Formula & Case & Functional & Remark & Free-surface segregation energy from an interstitial site in bulk W (negative if bound) (solute left where the cleavage finds it) [eV] \\
\hline
C solute at the Σ19 (116)/[1-10] symmetrical tilt grain boundary of bcc W & one impurity atom per 0.62 nm² & r2SCAN & not checked against measurements; the host has moments that may be an artifact & -3.10 \\